{"compound": "bcc elemental chromium", "system": "substitutional Mn, 1/32 substitution", "method": "PBEsol", "remark": "doubtful", "mean density of states in a window of roughly ±0.4 eV centred on EF [states/eV per atom]": 0.715, "net spin magnetisation per cell [μ_B]": 0.098, "maximum site-projected spin moment [μ_B]": 0.705}